{"formula": "B₂CSe", "sg": "#160", "xc": "r²SCAN+rVV10", "remark": "doubtful: it includes the strain energy of another functional's geometry", "formation enthalpy [eV per atom]": 0.19}
{"formula": "CdZnO2", "sg": "P3m1", "case": "N substituting for O (next to 3 Cd and 1 Zn), under -2.4% of biaxial strain in the (0001) plane (on the ordered crystal's own axes), 12.5% N", "xc": "PBEsol", "computed energy separation between the highest filled and lowest empty states [eV]": 0.000}
{"formula": "orthorhombic FeS₂", "case": "neutral interstitial hydrogen, S-rich case, periodic cell with 24 atoms", "xc": "r²SCAN+rVV10", "remark": "doubtful: it includes the strain energy of another functional's geometry", "ΔEf [eV]": 2.15}
{"formula": "Bi₂PbTe₄", "sg": "#160", "case": "neutral bismuth-on-lead antisite, 28-atom host supercell, chemical potentials taken from the elemental phases", "xc": "LDA", "remark": "doubtful: it includes the strain energy of another functional's geometry", "ΔEf [eV]": 0.52}
{"formula": "AlN", "sg": "F-43m", "case": "(110) surface, 9.3 Å film", "xc": "PBE0@PBE", "valence band maximum below the vacuum level [eV]": 6.97, "measured": "AlN (P63mc): ionisation energy 9.5 eV (air-exposed epitaxial film, unchanged after sputter and anneal, synchrotron ARUPS)"}
{"formula": "SnHfS₄", "sg": "#156", "case": "phosphorus substituting for sulfur (site 3 of 4), 1-in-16 replacement", "xc": "r²SCAN+D3(BJ)", "substitutional energy [eV]": 3.09}
{"formula": "MoO₃", "sg": "#129", "xc": "PBEsol", "formation enthalpy [eV per atom]": -1.98, "measured": "MoO3 (orthorhombic, Pnma): formation enthalpy -745 kJ/mol (298 K)"}
{"formula": "ordered Cd₀.₂Zn₀.₈S", "sg": "#160", "xc": "Stillinger-Weber (force field)", "lowest zone-centre optic mode frequency (negative when imaginary) [cm⁻¹]": 46.80}
{"formula": "ordered W₀.₅Mo₀.₅SeTe", "sg": "#156", "xc": "PBE0@PBE", "computed largest energy gap near the Fermi level [eV]": 1.702, "computed energy separation between the highest filled and lowest empty states [eV]": 1.702}
{"formula": "GeSi₅", "sg": "#36", "case": "neutral silicon monovacancy (site 2 of 5), Ge-rich case, periodic cell with 36 atoms", "xc": "r2SCAN", "ΔEf [eV]": 3.87}
{"formula": "D019 Co₃Mo", "case": "(101̄0)-oriented surface, 8.8 Å thin film", "xc": "RPBE", "E_vac − EF [eV]": 4.04}
{"formula": "GaAl₅N₆", "sg": "#156", "case": "carbon substituting for nitrogen (site 6 of 6), 1-in-24 replacement", "xc": "r2SCAN", "remark": "doubtful", "net spin magnetic moment per cell [Bohr magnetons]": 0.999}
{"formula": "Ga₂InP₃", "sg": "#8", "xc": "PBE+D4", "computed largest energy gap near the Fermi level [eV]": 1.085, "computed energy separation between the highest filled and lowest empty states [eV]": 1.085}
{"formula": "Pb3S2Se", "sg": "P-3m1", "case": "(11-20) surface, 4.2 Å film", "xc": "LDA", "valence band maximum below the vacuum level [eV]": 4.98}
{"formula": "ordered Sn₀.₂Ge₀.₂Si₀.₆", "sg": "#160", "case": "indium substituting for tin (site 2 of 2), 1-in-6 replacement", "xc": "PET-MAD-S 1.6 (machine-learned potential)", "substitutional energy [eV]": 0.31}
{"formula": "AuCuSn2", "case": "(010) film, about 11 Å thick ({0001} on the underlying hexagonal axes), with Pb for the outermost Sn", "xc": "r2SCAN", "computed band gap [eV]": 0.00}